Crystal	Space group	System	Functional	Remark	Result
reaction RuCp2(g) + 1/2 [Al(N(CH3)2)3]2(g) → RuAl(s) + 2 CpH(g) + 3 CH3NCH2(g) + 1/2 H2(g)	-	-	rev-vdW-DF2	this method missed its lab check, putting depositions too far uphill	electronic reaction energy 4.07 eV; reaction free energy with each gas at 1 bar (200 °C) 0.34 eV; reaction free energy with each gas at 1 bar (300 °C) -0.34 eV; reaction free energy with each gas at 1 bar (400 °C) -1.02 eV
aqueous conversion of [Hf(C6H5O7)(OH)2(H2O)2]⁻ (capped octahedral, singlet, ligand bound by 1 alcohol O and 2 carboxyl O, protonated at carboxyl O) to [Hf(C6H6O7)(OH)3(H2O)]⁻ (octahedral, singlet, ligand bound by 1 alcohol O and 1 carboxyl O, protonated at carboxyl O ×2)	-	balanced by liquid water; ligand, in any protonation state: citrate	r²SCAN-D4/SMD//B3LYP-D4 with no outer waters	not checked against measurements	standard Gibbs energy change at 25 °C 5.3 kJ/mol
monoclinic hafnium oxide	P2₁/c, monoclinic	interstitial hydrogen atom neighboring an interstitial fluorine atom, net spin 0 μB at charge 0 and 1 μB at charge -1	DD-r²SCAN	one charge is never the lowest (negative U)	mass-weighted displacement ΔQ between the charge states (0/-1) 2.54 amu^½ Å; largest displacement of an atom between the charge states (0/-1) 0.20 Å
bare TiN(100)	-	reaction [C5HF6O2]* + Ru(tmm)(CO)3 → [C5HF6O2]Ru(tmm)(CO)2* + CO (Ru(tmm)(CO)3 = tricarbonyl(trimethylenemethane)ruthenium) at a full inhibitor layer of hexafluoroacetylacetone (enol) (bound by Hhfac → C5HO2F6* + ½ H2; 2.8 per nm²), 1.78 nm² cell	r²SCAN+rVV10	not checked against measurements; from a constrained structure, not a true saddle	transition-state energy (relative to the separated reactants) 5.09 eV